Computed values

r²SCAN+rVV10 gives a hole trapped by its own lattice distortion in BaSb2Se4 in P21/c (remark: no self-trapped carrier was found) a trapping energy of 0.00 eV.